(100) BaSr2O3 surface (No. 71), film 3.7 angstroms in thickness by r2SCAN+D4 → E_surf 0.88 J/m^2
InGa2AlSe4 (No. 156), substitutional mercury impurity at the aluminum site (next to 1 In and 3 Se), 1 of 6 replaced by r2SCAN+D3(BJ) (remark: doubtful) → M_tot per cell 0.125 μB, largest local magnetic moment (spin contribution) 0.011 μB
Cu2TeBr6 (No. 148), neutral tellurium-on-copper antisite, 36 atoms per supercell by r2SCAN+D3(BJ) → mean outward relaxation of the nearest neighbours around the defect 0.335 Å, maximum host-atom displacement 0.399 Å
VOF2 (vanadium(IV) oxyfluoride) (No. 44), two-dimensional crystal, 2-layer-thick film by rev-vdW-DF2 → ionisation energy 6.74 eV
WTa2Ru5 (No. 42) by PET-OMat-S (machine-learned potential) → V/N 15.2 Å³ per atom
Cu4Al3GaO8 (No. 12) by WC (remark: doubtful: it includes the strain energy of another functional's geometry) → heat of formation -1.94 eV atom⁻¹
(100) ZrNb2N surface (No. 129), film 8.2 angstroms in thickness by r2SCAN+SOC → D(E) averaged from about 0.2 eV below to about 0.2 eV above EF 0.748 states/eV per atom
Cu3ScIn2O6 (No. 12) by DFT-LDA (remark: doubtful: it includes the strain energy of another functional's geometry) → heat of formation -1.75 eV atom⁻¹
CaMg2Cu4 (No. 139), neutral calcium-on-magnesium antisite, 28 atoms per supercell by rVV10 → D(E) averaged from about 0.4 eV below to about 0.4 eV above EF 0.388 states/eV per atom
Cs2RbGaF6 (Fm-3m), (110) surface, 12.9 Å film by MS-B86bl → ionisation energy 6.75 eV
RuPS (No. 14), substitutional selenium impurity at the sulfur site, 1 of 12 replaced by r2SCAN+rVV10 → substitution energy E_sub 0.71 eV
(001) Pt8Ge surface (No. 139), film 7.9 angstroms in thickness by hybrid DFT (HSE06) → theoretical band gap Eg 0.00 eV
Co2NiAl (No. 119), neutral nickel vacancy defect, pure-element reservoirs, 32-atom supercell by hybrid DFT (HSE06) (remark: doubtful: it includes the strain energy of another functional's geometry) → defect formation energy 1.35 eV
RhPt2Bi4 (C2/m), (001) surface, 6.1 Å film by hybrid DFT (HSE06) (remark: doubtful) → D(E) averaged from about 0.2 eV below to about 0.2 eV above EF 0.532 states/eV per atom
Mg9La16Y2 (No. 8), far configuration by BEEF-vdW (remark: doubtful: it includes the strain energy of another functional's geometry) → defect pairing energy (negative when pairing is favourable) -0.022 eV
CaIrO3 (Pnma), (001) surface, 5.3 Å film by hybrid DFT (HSE06) (remark: doubtful: it includes the strain energy of another functional's geometry) → E_surf 1.43 J/m^2
V2W5C2N5 (No. 156) by DFT (r2SCAN) → D(E) averaged from about 0.4 eV below to about 0.4 eV above EF 0.318 states/eV per atom
Co3Ni5 (Cmmm) by WC → magnetization M 1.03 μ_B/atom
Si2CGe (Pm), neutral Si vacancy (site 3 of 8), 32-atom cell, from the pure elements by AM05 (remark: doubtful: it includes the strain energy of another functional's geometry) → defect formation energy 0.98 eV
Al (aluminium) (No. 213), (001) surface, film 8.7 angstroms in thickness by hybrid DFT (HSE06) → theoretical band gap Eg 0.00 eV [measured: bulk Al (Fm-3m): band gap = 0 eV (a metal, no gap)]
(110) Sc2PdZn6 surface (No. 12), film 9.5 angstroms in thickness by hybrid DFT (HSE06) → D(E) averaged from about 0.2 eV below to about 0.2 eV above EF 0.375 states/eV per atom
CoTeMoO6, neutral oxygen vacancy defect (1-fold site) in a sheet, 36 atoms per supercell by r2SCAN+rVV10 (remark: not the ground state) → M_tot per cell 12 μB, largest local magnetic moment (spin contribution) 2.633 μB
YSc4N5 (No. 87) by PET-MAD-S 1.6+D3(BJ) (machine-learned potential) → Voigt–Reuss–Hill shear modulus 157.4 GPa, VRH Young's modulus 368.3 GPa, elastic stiffness coefficient c11 401.0 GPa, elastic stiffness coefficient c12 80.46 GPa, elastic stiffness coefficient c13 78.58 GPa, elastic stiffness coefficient c33 396.2 GPa
MgTi2Sn (No. 123) by DFT (r2SCAN) → cell parameter a 4.146 Å, unit-cell edge length c 4.337 Å